Experiment gives Co (P63/mmc) a vacancy formation energy of 1.34 eV (positron angular correlation). The neutral vacancy in epsilon-Co (space group P4132) (site 8c at 0.06 0.06 0.06, Co-rich) was studied in r2SCAN, where its formation energy equals 1.24 eV. Within r²SCAN+U, a neutral missing vanadium atom in Magnéli phase V6O11 (site 2i at 0.19 0.8 0.06, V-rich) is found to have a formation energy of 4.18 eV. Within r2SCAN, a neutral missing La atom in LaRu2Si2 (lanthanum ruthenium silicide) (space group I4/mmm) (La-rich) is found to have a formation energy of 5.00 eV. A neutral missing Si atom in CaCoSi (calcium cobalt silicide) (space group P4/nmm) (Si-rich) was studied in r²SCAN+rVV10, where its formation energy equals 3.57 eV. A neutral missing Ba atom in BaZnO2 (barium zinc oxide) (space group P3121) (Ba-rich) was studied in r2SCAN, where its formation energy equals 8.05 eV. A neutral missing Pt atom in Pt2Si (platinum silicide) (space group P-62m) (site 3f at 0.38 0 0, Pt-rich) was studied in r2SCAN (remark: Another defect let the crystal relax to a form that is 15 meV per atom lower, so the crystal is unstable at 0 K, and these numbers are for the undistorted form), where its formation energy equals 0.46 eV. A neutral missing Bi atom in BiGaTeO6 (space group P312) (Bi-rich) was studied in r2SCAN, where its formation energy equals 8.20 eV. A neutral missing Cu atom in AgCuGa2O4 (silver copper gallium oxide) (space group P-6m2) (Cu-rich) was studied in r2SCAN, where its formation energy equals 0.82 eV. Within r2SCAN, a neutral missing Sr atom in intermetallic SrCu2Sn2 (space group C2/m) (Sr-rich) is found to have a formation energy of 3.38 eV. Within r2SCAN, a neutral missing Ir atom in B19 MoIr (Ir-rich) is found to have a formation energy of 3.57 eV. Within r2SCAN, a neutral missing Ga atom in ordered In1.5Ga0.5O3 (space group R-3) (site 3a at 0 0 0, Ga-rich) is found to have a formation energy of 9.81 eV. Within r2SCAN, a neutral missing Cd atom in tetragonal Cu2CdGeSe4 (Cd-rich) is found to have a formation energy of 1.52 eV. Within r²SCAN+rVV10, a neutral missing Se atom in Ba2BiFeSe5 (barium bismuth iron selenide) (space group Pnma) (site 8d at 0.06 0.54 0.69, Se-rich) is found to have a formation energy of 2.23 eV. A neutral missing Sc atom in NaCl-type ScS (Sc-rich) was studied in r2SCAN, where its formation energy equals 0.87 eV. A neutral missing O atom in InNbTeO5(TeO3) (space group Pca21) (site 4a at 0.19 0.16 0.99, O-rich) was studied in r2SCAN, where its formation energy equals 3.22 eV. Within r2SCAN, a neutral missing Bi atom in Y3BiO7 (yttrium bismuth oxide) (space group P-1) (site 1b at 0 0 0.5, Bi-rich) is found to have a formation energy of 8.03 eV. Within r2SCAN, a neutral missing Nb atom in Nb3S4 (niobium sulfide) (space group P63/m) (Nb-rich) is found to have a formation energy of 2.35 eV. A neutral O vacancy in ZrMo2O8 (space group Pmn21) (site 2a at 0 0.72 0.79, O-rich) was studied in r2SCAN, where its formation energy equals 3.62 eV. A neutral Ca vacancy in CaIr2O6 (space group P-31m) (Ca-rich) was studied in r2SCAN, where its formation energy equals 8.70 eV. A neutral missing Bi atom in La3BiO3 (lanthanum bismuth oxide) (space group C2/m) (Bi-rich) was studied in r2SCAN, where its formation energy equals 3.02 eV. A neutral missing O atom in SiO2 (space group I-42d) (O-rich) was studied in r2SCAN, where its formation energy equals 5.46 eV. A neutral missing Zn atom in ordered ZnTe0.5Se0.5 (space group P-4m2) (Zn-rich) was studied in r²SCAN+rVV10, where its formation energy equals 2.74 eV. A neutral missing In atom in cubic Sc3In (In-rich) was studied in r2SCAN, where its formation energy equals 3.72 eV. Within r2SCAN, a neutral missing P atom in Mo5B2P (space group I4/mcm) (P-rich) is found to have a formation energy of 2.89 eV.